DFT results

When In3SbTe2 (Immm, No. 71) (at p = 0.5 GPa) is calculated with BLYP, the volume is 32.7 Å³/atom.